melt-quenched amorphous InGaZnO<sub>4</sub> (quench rate 3 K/ps), O atom (neighbours Zn at 2.03 Å (which has 4 O), In at 2.14 Å (5 O), In at 2.16 Å (5 O), In at 2.20 Å (6 O)), defect-free, melt-quenched sample 2, broadened by 1 eV, energy scale aligned to the experimental peak of ZnO by r²SCAN with half a core hole (remark: not checked against measurements; a learned potential made the glass) -> X-ray absorption cross-section σ at O K-edge peak 1 of 2 1.14 Mb, O K-edge absorption cross section at the 2nd of 2 peaks 1.01 Mb